Simulation summary

Q: What does r2SCAN on HSE06 geometries give for the Ga-vacancy pair (Ga<sub>Al</sub>–v<sub>N</sub>) in wurtzite AlN (P6<sub>3</sub>mc, hexagonal) (charge +2, spin 1/2, about Cs symmetry, nucleus: Al with 4 N at 1.87 to 1.92 Å, 6.35 Å from the atom with the most spin, mean of 2 alike) (remark: rough, as it's sensitive to the k-mesh; the isotropic part lacks core polarization)?
A: The isotropic ²⁷Al hyperfine coupling a is 9.35 MHz and the axial ²⁷Al hyperfine coupling b (A∥ = a + 2b) is 0.51 MHz.